DFT results

Task: estimate the r2SCAN result for a neutral Ta vacancy in TaW7 [P4/mmm] (Ta-rich) (remark: ends as W on Ta's site beside a vacancy of W).
Answer: formation energy before relaxation 4.78 eV and change in total magnetic moment 0.0 Bohr magnetons

Task: estimate the r2SCAN result for a neutral O vacancy in PbTi2O6 [C2/m] (site 4i at 0.02 0 0.69, O-rich).
Answer: formation energy before relaxation 3.53 eV and change in total magnetic moment 0.0 Bohr magnetons

Q: What does r2SCAN give for a neutral Ag vacancy in AgMgVO4 [Pnma] (Ag-rich)?
A: The formation energy before relaxation is 1.26 eV.

Task: estimate the r2SCAN result for a neutral iridium-site vacancy in SmIr$_2$Ge$_2$ [P4/nmm] (site 2c at 0.25 0.25 0.63, Ir-rich).
Answer: formation energy before relaxation 1.70 eV and net magnetic moment change without the 4f contribution 0.0 Bohr magnetons

Q: What does r2SCAN give for a neutral S vacancy in Zr9S2 [I41/amd] (S-rich)?
A: The formation energy before relaxation is 5.10 eV and the change in total magnetic moment is 0.0 Bohr magnetons.

Task: estimate the r2SCAN result for a neutral tin-site vacancy in Sc$_2$Ni$_2$Sn [P4/mbm] (Sn-rich) (remark: ends as Ni on Sn's site beside a vacancy of Ni).
Answer: formation energy before relaxation 3.19 eV and change in total magnetic moment 0.0 Bohr magnetons

Q: What does r2SCAN give for a neutral Be vacancy in Be2SeS [I-42d] (Be-rich)?
A: The formation energy before relaxation is 4.61 eV and the change in total magnetic moment is 2 Bohr magnetons.

Q: What does r2SCAN give for a neutral indium-site vacancy in orthorhombic AgInS$_2$ (In-rich)?
A: The formation energy before relaxation is 5.37 eV and the change in total magnetic moment is 1 Bohr magnetons.

Q: What does r2SCAN give for a neutral Se vacancy in La2ZrN2Se2 [I4/mmm] (Se-rich) (remark: Another defect let the crystal relax to a form that is 4 meV per atom lower, so the crystal is unstable at 0 K)?
A: The formation energy before relaxation is 4.34 eV.

Task: estimate the r2SCAN result for a neutral yttrium-site vacancy in Sr$_6$YAl(BO$_3$)$_6$ [R$\bar{3}$] (Y-rich).
Answer: formation energy before relaxation 15.59 eV and change in total magnetic moment 1 Bohr magnetons

Task: estimate the r2SCAN+rVV10 result for a neutral In vacancy in Ag3CuIn4Te8 [P-4] (site 2g at 0 0.5 0.75, In-rich).
Answer: formation energy before relaxation 3.19 eV

Q: What does r2SCAN give for a neutral zinc-site vacancy in Zr$_5$ZnSn$_3$ [P6$_3$/mcm] (Zn-rich)?
A: The formation energy before relaxation is 1.22 eV and the change in total magnetic moment is 0.0 Bohr magnetons.

Q: What does r2SCAN+rVV10 give for a neutral sulfur-site vacancy in YGaS$_3$ [Ama2] (site 4b at 0.25 0.39 0.71, S-rich)?
A: The formation energy before relaxation is 3.92 eV and the change in total magnetic moment is 0.0 Bohr magnetons.

Q: What does r2SCAN give for a neutral nitrogen-site vacancy in ZnSc$_4$N$_2$S [P$\bar{6}$m2] (N-rich)?
A: The formation energy before relaxation is 5.14 eV and the change in total magnetic moment is 0.0 Bohr magnetons.

Task: estimate the r2SCAN result for a neutral F vacancy in SrSbF5 [Pbcm] (site 4d at 0.08 0.21 0.25, F-rich).
Answer: formation energy before relaxation 5.38 eV and change in total magnetic moment 1 Bohr magnetons

Task: estimate the r2SCAN+rVV10 result for a neutral copper-site vacancy in stannite-type Cu$_2$CdSnTe$_4$ (Cu-rich).
Answer: formation energy before relaxation 0.35 eV